First-principles data

Task: estimate the DFT-HSE06 result for wurtzite ZnO with Li on 25% of the cation sites and Al on 25% of the cation sites (stress-free, one quasi-random Zn24Li12Al12O48 cell) (remark: not checked against measurements).
Answer: electromechanical coupling kt² 9.5 %

Task: estimate the PBEsol on r²SCAN geometries result for W migration by the vacancy mechanism in Ti2N in P42/mnm (on Ti's site, paired with a vacancy of Ti) (remark: not checked against measurements).
Answer: solute-vacancy binding energy (positive if they attract) 0.29 eV